Task: estimate the DFT-HSE06 result for a boron-on-aluminum substitution next to a scandium-on-aluminum substitution in AlN (aluminum nitride) (charge +1, spin 1/2, about Cs symmetry, nucleus: Sc with 4 N at 2.03 to 2.12 Å, part of the defect, 3.01 Å from the atom with the most spin) (remark: transition-metal guests' couplings missed their lab check).
Answer: smallest-magnitude principal value of the ⁴⁵Sc hyperfine tensor 0.66 MHz, intermediate-magnitude principal value of the ⁴⁵Sc hyperfine tensor -1.25 MHz, largest-magnitude principal value of the ⁴⁵Sc hyperfine tensor -1.51 MHz and core-polarisation contribution to A_iso(⁴⁵Sc) 0.15 MHz

Task: estimate the DFT-HSE06 result for an aluminum-on-hafnium substitution next to a scandium-on-hafnium substitution in monoclinic hafnium oxide (charge -1, spin 1/2, about C1 symmetry, nucleus: Sc with 7 O at 2.04 to 2.76 Å, part of the defect, 2.76 Å from the atom with the most spin) (remark: transition-metal guests' couplings missed their lab check; this charge is never the stable one).
Answer: smallest-magnitude principal value of the ⁴⁵Sc hyperfine tensor 0.37 MHz, intermediate-magnitude principal value of the ⁴⁵Sc hyperfine tensor 0.50 MHz, largest-magnitude principal value of the ⁴⁵Sc hyperfine tensor 6.56 MHz and core-polarisation contribution to A_iso(⁴⁵Sc) -0.23 MHz

Task: estimate the DFT-HSE06 result for Sc on La's site in hexagonal La2O3 (space group P-3m1) (charge +1, spin 1/2, about Cs symmetry, nucleus: Sc with 4 O at 1.99 to 2.02 Å, part of the defect, 3.15 Å from the atom with the most spin) (remark: transition-metal guests' couplings missed their lab check).
Answer: smallest-magnitude principal value of the ⁴⁵Sc hyperfine tensor -7.87 MHz, intermediate-magnitude principal value of the ⁴⁵Sc hyperfine tensor -8.61 MHz, largest-magnitude principal value of the ⁴⁵Sc hyperfine tensor -9.42 MHz and core-polarisation contribution to A_iso(⁴⁵Sc) 0.92 MHz

Task: estimate the DFT-HSE06 result for an aluminum-on-magnesium substitution next to a scandium-on-magnesium substitution in MgO (magnesium oxide) (charge +1, spin 1/2, about C2v symmetry, nucleus: Sc with 6 O at 2.13 to 2.20 Å, part of the defect and with the most spin) (remark: transition-metal guests' couplings missed their lab check; the orbital term is left out, and may be large).
Answer: smallest-magnitude principal value of the ⁴⁵Sc hyperfine tensor -19.5 MHz, intermediate-magnitude principal value of the ⁴⁵Sc hyperfine tensor -26.4 MHz, largest-magnitude principal value of the ⁴⁵Sc hyperfine tensor -130 MHz and core-polarisation contribution to A_iso(⁴⁵Sc) -134 MHz

Task: estimate the DFT-HSE06 result for Be on Si's site next to Sc on Si's site in 4H-SiC (space group P63mc) (4H polytype, charge -2, spin 1/2, on the hexagonal site of Si and the quasi-cubic site of Si, about Cs symmetry, nucleus: Sc with 5 C at 2.10 to 2.79 Å, part of the defect, 2.11 Å from the atom with the most spin) (remark: transition-metal guests' couplings missed their lab check).
Answer: smallest-magnitude principal value of the ⁴⁵Sc hyperfine tensor 64.3 MHz, intermediate-magnitude principal value of the ⁴⁵Sc hyperfine tensor 67.3 MHz, largest-magnitude principal value of the ⁴⁵Sc hyperfine tensor 162 MHz and core-polarisation contribution to A_iso(⁴⁵Sc) -15.1 MHz